Compound, Case, Method, Remark, Harmonic vibrational wavenumber ν̃ [1/cm]
otherwise hydrogen-terminated Si(110) surface, "band of the antisymmetric Si-H stretch of SiH3 bonded to Si (one mode per cell) at the reacting site after the step SiH3Cl(g) → SiH3* + Cl* (at two bonded surface atoms (bare Si and bare Si)), cell area 1.3 nm²", DFT-PBEsol, the product may have lower forms, 2146
amorphous SiO2 with 4.1 OH/nm², "band of the bend of OH bonded to Si (mixed with the Si-O stretch of OH bonded to Si; motion of the slab's own bonds; the 4th highest in wavenumber of 4 such; one mode per cell) at the reacting site after the step O-H* + O-MoCl4* → (O)2MoCl3* + HCl (earlier: MoCl5 binds at O-H and loses Cl as HCl), cell area 1.5 nm²", DFT-PBEsol, "such values missed their lab check in r2SCAN+rVV10; one small patch, and a learned potential made the glass; the product may have lower forms", 870